Compound	Space group	Case	Theory	Remark	Result	experiment
ferrous chloride	No. 225	-	PBEsol	not the ground state	average Fermi velocity 0.479 10⁵ m/s; spin polarization near E<sub>F</sub> -100 %; maximum local spin moment 3.417 μB	FeCl2 (hexagonal, R-3m): ordered moment = 4.4 μB (for Fe, neutron diffraction)
Ta<sub>3</sub>CN<sub>2</sub>	No. 44	Imm2 order with 33% unlike pairs	PBE	-	near-Fermi-level density of states (DOS, window half-width ≈ 0.4 eV) 0.408 states/eV per atom; E − E(Imm2 order, 50% unlike pairs) 0.695 meV per atom	-